First-principles data

Formula	Symmetry	System	Method	Theoretical band gap [eV]
hexagonal Ir1 La1	P63/mmc, No. 194	(10-10) face, 15.4 Å thick film	r2SCAN+SOC	0.00
orthorhombic Bi3 Mg8 Pt2	Cmmm, No. 65	-	BLYP	0.00
hexagonal Ga1 Ge1 Mg4 Pt2	P-6m2, No. 187	(11-20) face, 8.7 Å thick film	PBEsol	0.00
monoclinic Al1 As1 Ga4 Sb4	Cm, No. 8	-	WC	0.00
cubic B1 Ni6 Y2	Fm-3m, No. 225	(111) face, 17.8 Å thick film	LDA	0.00
monoclinic magnesium tetraphosphide (MgP4)	P21/c, No. 14	-	r2SCANh	1.26
Sc3Mn2IrGe3	Amm2	-	PBEsol	0.00
hexagonal Ti1 V2	P63/mmc, No. 194	(10-10) face, 4.3 Å thick film	r2SCAN	0.00
rhombohedral Cu2 Ni1 Sr1	R3m, No. 160	(11-20) face, 4.1 Å thick film	HSE06	0.00
orthorhombic Mg2 O3 Zn1	Ama2, No. 40	(010) face, 11.9 Å thick film	HSE06	3.74
tetragonal Al1 Cu2 La1 Mg1	I-4m2, No. 119	(100) face, 8.3 Å thick film	HSE06	0.00
cubic Hf1 Sc1 Zn2	Fm-3m, No. 225	(110) face, 6.9 Å thick film	HSE06	0.00